Si₄O₇ (C2/c) by r2SCAN => volume 11.0 Å³ per atom
BaLaNd₃Au₄ (Pmmn) by two-component LDA => positron lifetime in the perfect crystal 305 ps
AuAlTe₂ (I4̄2d) by r2SCAN+rVV10 => net magnetic moment 0.00 μB per atom
scandium digermanide (ScGe₂) (Fddd) by r2SCAN => shear modulus 53 GPa, Young's modulus 133 GPa
Sc₅Hf₂Cd₂B₁₂ (P3̄m1) by r2SCAN => shear modulus 107 GPa, Young's modulus 261 GPa
NbRh3Pd2 (P-3m1) by r2SCAN => formation energy -0.37 eV per atom
Pt2In2Al (P-3m1) by r2SCAN => net magnetic moment 0.00 μB per atom
RhPdIn₂ (Fm3̄m), (110) facet by r2SCAN (remark: on (110), next to Pd and Rh) => energy of H2's fragments side by side in r2SCAN -0.32 eV
MnRhTe₄ (P2/m) by r2SCAN => density 7.26 g/cm³, energy above competing phases 69 meV/atom, cohesive energy 3.33 eV/atom, states at Fermi level 0.59 per eV per atom
Ba₆Mg₂₃ (Fm3̄m) by PBEsol => formation energy -0.09 eV per atom
GeSi₈C₉ (P3m1) by r2SCAN+rVV10 => density 3.57 g/cm³, energy above competing phases 45 meV/atom, cohesive energy 6.46 eV/atom
Sc₂PdSb₂ (R3m) by r2SCAN+rVV10 => volume 23.1 Å³ per atom
GeSi₂C₃ (Cmc2₁) by r2SCAN => volume 10.8 Å³ per atom
MgIn₂Se₂S₂ (R3̄m) by DD-r2SCANH with spin-orbit coupling => calculated band gap 2.60 eV
Li2Ti3N4 (R-3m) by r2SCAN => shear modulus 150 GPa, Young's modulus 352 GPa
CeTh₆HfO₁₆ (F4̄3m) by r2SCAN => electronic permittivity 4.80, lowest optical vibration at Γ 81 cm⁻¹, highest vibration at Γ, with the longitudinal shift 610 cm⁻¹
YMnSi (P4/nmm) by SCAN => largest atomic moment 3.53 μB, magnetisation 0.00 T, size of the spin polarisation at Fermi level 0.00 %, lead of parallel spins over the best other order -199 meV per magnetic atom
CuGaSiSe4 (I-4) by HSE06 => calculated band gap 2.66 eV
Cs₂Y₂OF₆ (Immm) by HSE06 => calculated least direct gap 6.04 eV, calculated band gap with spin-orbit coupling 5.76 eV, density 4.14 g/cm³, energy above competing phases 90 meV/atom
Mn₅GaB₂ (I4/mcm) by r2SCAN => shear modulus 107 GPa, Young's modulus 254 GPa
HZO (HfZrO₄) (P2₁/c) by r2SCAN => mean surface energy of the equilibrium shape 1.32 J/m², share of the equilibrium shape on its main form of face 29 %, flatness of the equilibrium shape 1.02, elongation of the equilibrium shape 1.02, sphericity of the equilibrium shape 0.91, formation energy of a 5 nm particle -3.635 eV per atom
HgZn7S8 (P3m1) by r2SCAN+rVV10 => net magnetic moment 0.00 μB per atom
Sr2Hf3N5 (R-3m) by r2SCAN => shear modulus 133 GPa, Young's modulus 322 GPa
PtCuZn₂ (I4/mmm) by r2SCAN+rVV10 => density 12.22 g/cm³, energy above competing phases -12 meV/atom, cohesive energy 3.80 eV/atom, states at Fermi level 0.29 per eV per atom